1. MgNiO<sub>2</sub> (space group C2/m, monoclinic), (001) biaxial strain, ε = -0.75%: HSE06 hybrid DFT calculated band gap 3.76 eV
2. HfO<sub>4</sub>W (space group Cmmm, orthorhombic), -1.5% equibiaxial strain in (001), other strain components zero: r2SCAN+rVV10 calculated band gap 0.00 eV
3. MoSe<sub>3</sub>TeW (space group P3m1, trigonal): PBE0 calculated band gap 1.74 eV
4. AlTh<sub>2</sub> (space group I4/mcm, tetragonal): DFT-LDA calculated band gap 0.00 eV; vs lab value: band gap = 0 eV (C16 (Al2Cu type), a metal, no gap)
5. O<sub>8</sub>P<sub>2</sub>Pb<sub>3</sub> (space group C2, monoclinic): r2SCAN meta-GGA calculated band gap 4.19 eV
6. Br<sub>2</sub>ITl<sub>3</sub> (space group P-6m2, hexagonal): HSE06@PBE calculated band gap 2.18 eV
7. chalcopyrite-type Sb<sub>2</sub>SnZn: r2SCANh calculated band gap 0.40 eV; vs lab value: band gap = 0.4 eV (chalcopyrite)
8. SnSe, sheet: GGA-PBE (remark: doubtful: the k-points may have missed a band edge, or a crossing of bands) calculated band gap 0.79 eV
9. IrRh (space group Pmmm, orthorhombic), uniaxial [001] strain of -0.5%: GGA-PBE calculated band gap 0.00 eV
10. MgZnO2 (space group R-3m), +2% biaxial strain in the (0001) plane, other dimensions held: revPBE+D3(BJ) calculated band gap 2.44 eV; vs lab value: Mg0.5Zn0.5O (alloy): band gap = 4.5 eV (film, metastable solid solution)
11. CdSeTeZn (space group R3m, rhombohedral): HSE06@PBE calculated band gap 1.53 eV
12. AlBN<sub>2</sub> (space group P3m1, trigonal), (0001) biaxial strain, ε = -2.4%: GW (G0W0@PBEsol) calculated band gap 5.21 eV
13. Mn<sub>8</sub>SiZr<sub>3</sub> (space group P3m1, trigonal), NSP calculation: revPBE calculated band gap 0.00 eV
14. BiO<sub>6</sub>RuTi<sub>2</sub> (space group R3, rhombohedral), at p = 5 GPa: WC calculated band gap 0.00 eV
15. simple cubic Si, relaxed from Pm-3m: SCC-DFTB (tight binding) calculated band gap 0.00 eV; vs lab value: Si (phase not stated): band gap = 1.12 eV (near room temperature)
16. B<sub>3</sub>C<sub>5</sub>K (space group Amm2, orthorhombic): GGA-PBEsol calculated band gap 0.00 eV